Simulation summary

| compound | space group | system | functional | remark | top optical phonon [cm⁻¹] |
|---|---|---|---|---|---|
| tetragonal AlAg<sub>5</sub> | P4/mmm | +1.5% uniaxial strain along [100] | vdW-DF-C09 | without LO-TO splitting | 266 |
| hexagonal Y<sub>2</sub>CsRbSe<sub>4</sub> | P-6m2 | - | r2SCAN | without LO-TO splitting | 229 |
| monoclinic HfPbO<sub>3</sub> | P2<sub>1</sub>/m | - | PBEsol | without LO-TO splitting | 670 |
| hexagonal MgPd<sub>2</sub>Hf | P6<sub>3</sub>/mmc | - | PBEsol | without LO-TO splitting | 327 |